Calculated properties

Formula; Symmetry; Functional; Result
tetragonal Cr1 O4 Zr1; #141; r²SCAN+U; "density 5.82 g/cm3; ΔE vs. competing phases 263 meV/atom"
CaLaMnNbO6; Pc; r²SCAN; formation energy per atom -3.10 eV/atom
cubic Ba2 Mo1 O6 Zn1; #225; r²SCAN+rVV10; "modulus of rigidity 67 GPa; E 175 GPa"
Ba7Bi3O2; I4/mmm; r²SCAN; "modulus of rigidity 17 GPa; E 44 GPa"